Computed values

1. amorphous-phase InGaZnO4, 24 In atoms, pristine structure from quench run 4: HSE06 on r2SCAN geometries (remark: such values missed their lab check, which had only other elements; a learned potential made the glass) mean absolute C_Q(¹¹⁵In) (all sites) 197 MHz, average absolute nuclear quadrupole coupling constant (C_Q) of ¹¹⁵In for the 12 sites with 5-fold oxygen coordination 224 MHz, average absolute nuclear quadrupole coupling constant (C_Q) of ¹¹⁵In for the 10 sites with 6-fold oxygen coordination 163 MHz
2. a-In-Zn-O (cation ratio In:Zn = 1:1), pristine: HSE06 on r2SCAN geometries (remark: such values missed their lab check, which had only other elements; a learned potential made the glass) ¹¹⁵In NMR quadrupolar coupling C_Q (mean absolute value, averaged over 4 melt-quench models) 213 MHz, minimum over 4 quenched structures of the average absolute quadrupolar coupling C_Q for ¹¹⁵In 207 MHz, mean absolute ¹¹⁵In quadrupolar coupling constant C_Q (maximum of 4 quenched samples) 216 MHz, scatter (1σ) of the mean size of the quadrupole coupling C_Q of ¹¹⁵In (over 4 quenched samples) 4 MHz